Computed values

HSE06 run on GaAlSc5N7 (space group R3m), (0001) biaxial strain, ε = -1.5% finished: calculated band gap = 1.15 eV
HSE06+D3(BJ) run on GaIn3TeSe3 (space group Cm) finished: calculated band gap = 0.62 eV
r²SCAN run on Al3Rh5 (space group Cmmm), +1% equibiaxial strain in (001), other strain components zero finished: calculated band gap = 0.00 eV
PBEsol+DMFT run on Ag3RhSr4 (space group R-3m) finished: calculated band gap = 0.00 eV
r2SCAN50 run on chalcopyrite-type ZnSiP2, (001) biaxial strain, ε = +1.6% finished: calculated band gap = 3.91 eV [lab value: unstrained ZnSiP2 (chalcopyrite, I-42d): band gap 2.17 eV]
B1WC run on AuCl3 (space group P21/c), at 1 GPa finished: calculated band gap = 2.26 eV
SCAN run on Cd3Y2O6 (space group R3m) finished: calculated band gap = 1.33 eV
HSE06 run on TiMo2S6 (space group P-31m), at the lattice parameters of Hf2TiS6 finished: calculated band gap = 0.00 eV
HISS+SOC run on Mo3B4 (space group Immm) finished: calculated band gap = 0.00 eV
PBEsol run on hcp Ga (space group P63/mmc) finished: calculated band gap = 0.00 eV [lab value: Ga (phase not stated): band gap 0 eV (a metal, no gap)]
PBEsol run on Pt3AgMgSi (space group R3m) finished: calculated band gap = 0.00 eV
HSE06 run on Al4Cu2WNb (space group C2) finished: calculated band gap = 0.00 eV
HSE12s run on B4PBiSb2 (space group Pmm2) finished: calculated band gap = 0.44 eV
evGW0@PBEsol run on Kr (space group P63/mmc) finished: calculated band gap = 11.88 eV [lab value: Kr (solid, Fm-3m): band gap 11.6 eV (single crystal)]
HSE06 run on MoHfN2 (space group P4/mmm) finished: calculated band gap = 0.00 eV
vdW-DF2 run on TaMoSi3C5 (space group R3m) finished: calculated band gap = 0.00 eV
HSE06 run on ZrTh2O6 (space group P-3m1) finished: calculated band gap = 5.60 eV
HSE06 run on Zn2HgTe3 (space group Cm), chemically ordered, Imm2 finished: calculated band gap = 1.29 eV
r²SCAN run on CH3N3O2S (space group P-1) finished: calculated band gap = 4.53 eV
r²SCAN run on Zn3SeTe2 (space group C222), (001) biaxial strain, ε = -1.5% finished: calculated band gap = 0.88 eV
PBEsol run on Ga2O3 (space group C2/m) finished: calculated band gap = 1.12 eV [lab value: Ga2O3 (monoclinic, C2/m): band gap 4.9 eV]
PBEsol+DMFT run on VHf2Se4Te2 (space group C2/m) finished: calculated band gap = 0.00 eV
HSE06 run on SnTi2PbO6 (space group Amm2), uniaxial strain ∥ [100]: -1% finished: calculated band gap = 2.62 eV
LDA run on Y2IrCo3 (space group R-3m) finished: calculated band gap = 0.00 eV
PBE0-1/3 run on AlIn5P6 (space group Pm), (010) biaxial strain, ε = +2.25% finished: calculated band gap = 2.50 eV
HSEsol+SOC run on Na5PO4Te (space group P4/nmm) finished: calculated band gap = 3.47 eV
RS-DDH run on Zn5HgS5Se (space group P3m1) finished: calculated band gap = 2.12 eV
HSE06 run on Ir5Au (space group P4/mmm) finished: calculated band gap = 0.00 eV
LDA run on bromoform (CHBr3) (space group P63) finished: calculated band gap = 3.52 eV
HSE06 run on Zn2MgTe3 (space group Cm) finished: calculated band gap = 2.26 eV
HISS run on CaNi2Pd2In6 (space group Amm2) finished: calculated band gap = 0.00 eV
SCAN0 run on Cr3K2CsTe6 (space group C2/m), AFM stacking of FM (100) layers (remark: doubtful: the k-points may have missed a band edge, or a crossing of bands) finished: calculated band gap = 1.57 eV